DFT results

r²SCAN+U run on Li5Cr9O14 [Pm] finished: formation enthalpy = -2.21 eV per atom
r²SCAN+U run on CsCr2F5 [C2/c] finished: formation enthalpy = -2.80 eV per atom
PBE run on rhombohedral CdY₂Ag₂Te₅ [R3m, rhombohedral] finished: formation enthalpy = -0.82 eV per atom
r²SCAN+rVV10 run on Na2Cd [Ibam] finished: formation enthalpy = 0.01 eV per atom
r2SCAN run on Sr3Mg4Zn2N6 [P-3m1] finished: formation enthalpy = -0.72 eV per atom
r²SCAN+U run on orthorhombic CrMnNaO₄ [Pnma, orthorhombic] finished: formation enthalpy = -2.13 eV per atom
r²SCAN+rVV10 run on rhombohedral CaPbC₂N₄ [R-3m, rhombohedral] finished: formation enthalpy = -0.48 eV per atom
r2SCAN run on ullmannite nickel antimonide sulfide finished: formation enthalpy = -0.35 eV per atom
r²SCAN+rVV10 run on tetragonal ZnLi₂S₂ [P-4m2, tetragonal] finished: formation enthalpy = -1.26 eV per atom
r²SCAN+rVV10 run on trigonal ZrMg₂I₆ [P-3m1, trigonal] finished: formation enthalpy = -1.09 eV per atom
r2SCAN run on orthorhombic disilver selenide (Ag₂Se) [Cmcm, orthorhombic] finished: formation enthalpy = -0.11 eV per atom; vs experiment: Ag2Se (P212121): formation enthalpy = -37.67 kJ/mol
PBE run on orthorhombic lanthanum oxyselenide (La₂O₂Se) [Pnma, orthorhombic] finished: formation enthalpy = -3.04 eV per atom
PBE run on tetragonal HgTl₂CsCl₅ [I4/mcm, tetragonal] finished: formation enthalpy = -1.15 eV per atom
r2SCAN run on SrRhF6 [R-3m] finished: formation enthalpy = -2.71 eV per atom
r2SCAN run on KLiMoO4 [P63] finished: formation enthalpy = -2.29 eV per atom
PBE run on Al2W3O12 [R32] finished: formation enthalpy = -2.38 eV per atom
r²SCAN+D4 run on triclinic SbPO₃F₂ [P1, triclinic] finished: formation enthalpy = -2.30 eV per atom
r2SCAN run on orthorhombic La₂SeS₂ [Pnma, orthorhombic] finished: formation enthalpy = -2.47 eV per atom
PBE run on trigonal Cd₂SrP₂ [P-3m1, trigonal] finished: formation enthalpy = -0.62 eV per atom
r2SCAN run on orthorhombic NiCoB₂ [Pmc2₁, orthorhombic] finished: formation enthalpy = -0.25 eV per atom
HSE06 run on tetragonal Tc₂Ba₃O₇ [I4/mmm, tetragonal] finished: formation enthalpy = -2.36 eV per atom
r²SCAN+rVV10 run on orthorhombic tin dibromide (SnBr₂) [Pnma, orthorhombic] finished: formation enthalpy = -0.83 eV per atom; vs experiment: formation enthalpy = -63.6 kcal/mol (single crystal, 298 K)
r2SCAN run on tetragonal Na₂K₈O₅ [I4/m, tetragonal], treated as non-magnetic finished: formation enthalpy = -1.18 eV per atom
r2SCAN run on V2O5 [C2/m] finished: formation enthalpy = -2.46 eV per atom; vs experiment: V2O5 (Pmmn): formation enthalpy = -373 kcal/mol, or -2.31 eV/atom (298 K)